Simulation summary

SnGa2MgN4 (No. 6), neutral magnesium on the tin site (Mg_Sn), 32-site supercell, all Δμ = 0 relative to the elemental phases / PBEsol / E_form: 1.39 eV
Be3CdZn3S7 (R3m), neutral Be vacancy (site 1 of 3), 42-atom cell, from the pure elements / LDA (remark: doubtful: it includes the strain energy of another functional's geometry) / E_form: 4.33 eV
ordered Cd0.25Zn0.75S0.625Se0.375 (No. 156), neutral sulfur on the selenium site (S_Se) (next to 4 Cd), 48-site supercell, all Δμ = 0 relative to the elemental phases / PBEsol / E_form: -0.33 eV
TaW6Mo (P4/mmm), neutral W-on-Mo antisite, 32-atom cell, from the pure elements / HSE06 (remark: doubtful: it includes the strain energy of another functional's geometry) / E_form: 0.02 eV
ordered Mg0.5Zn0.5La2 (No. 123), neutral magnesium on the zinc site (Mg_Zn), 24-site supercell, all Δμ = 0 relative to the elemental phases / PET-OMat-S (machine-learned potential) / E_form: 0.58 eV
Mn2MgP2O8F2 (No. 1), neutral manganese vacancy (V_Mn) (site 2 of 2), 30-site supercell, all Δμ = 0 relative to the elemental phases / LAK (remark: doubtful: it includes the strain energy of another functional's geometry) / E_form: 8.58 eV
ordered Pb2CdSe2.5Te0.5 (No. 164), neutral lead vacancy (V_Pb) (site 2 of 2), 36-site supercell, all Δμ = 0 relative to the elemental phases / LDA (remark: doubtful: it includes the strain energy of another functional's geometry) / E_form: 2.10 eV
MgHfNi4 (F-43m), neutral Mg vacancy, 24-atom cell, from the pure elements / SevenNet-l3i5 (machine-learned potential) / E_form: 1.56 eV